Calculated properties

SrZrO3 in Pmc21 | DFT-r2SCAN | median ħω of optical transitions: 8.914 eV
monoclinic ordered CsRb<sub>2</sub>Au<sub>3</sub>Sb<sub>1.5</sub>As<sub>0.5</sub> in Pm, #6 | DFT-r2SCAN | median ħω of optical transitions: 3.292 eV
tetragonal Cs<sub>2</sub>TeCl<sub>4</sub>I<sub>2</sub> in I4/mmm, #139 | DFT-r2SCAN | median ħω of optical transitions: 5.063 eV
orthorhombic K<sub>3</sub>AgH<sub>4</sub> in Imm2, #44 | DFT-r2SCAN | median ħω of optical transitions: 5.324 eV
rhombohedral In<sub>6</sub>TeO<sub>12</sub> in R-3, #148 | DFT-PBEsol | median ħω of optical transitions: 7.775 eV
wurtzite ZnO in P6<sub>3</sub>mc, #186 | DFT-r2SCAN | median ħω of optical transitions: 8.044 eV
triclinic ordered Sn<sub>0.25</sub>Si<sub>0.75</sub> in P1, #1 | DFT-r2SCAN | median ħω of optical transitions: 2.801 eV | enthalpy of mixing ΔH<sub>mix</sub> with respect to pure P43212 silicon and P43212 tin: 97.07 meV per atom
cotunnite HfO<sub>2</sub> | rMS-RPBEl | median ħω of optical transitions: 9.117 eV